At the r2SCAN+rVV10 level, a single Cu adatom on the Ru_0.75Pd_0.25 top layer of Ru(0001) (remark: this method missed its lab check on metal adatoms; the added element's arrangement is assumed) shows an adsorption energy from the free atom (negative if bound) of -3.591 eV.

At the RPBE level, a single Co adatom on a monolayer of Co adopting the in-plane lattice of Cu(111) (remark: the same calculation in r2SCAN+rVV10 missed its lab check on metal adatoms; the added element's arrangement is assumed) shows an adsorption energy from the free atom (negative if bound) of -3.839 eV.

At the PBEsol level, a single Mo adatom on W(110) with Co in a quarter of its top layer (remark: the same calculation in r2SCAN+rVV10 missed its lab check on metal adatoms; the added element's arrangement is assumed) shows an adsorption energy from the free atom (negative if bound) of -6.514 eV.

According to r2SCAN+rVV10, a lone Cu atom adsorbed on Mo(110) with both in-plane lattice constants expanded by 1.5% (remark: this method missed its lab check on metal adatoms) has an adsorption energy from the free atom (negative if bound) of -3.753 eV.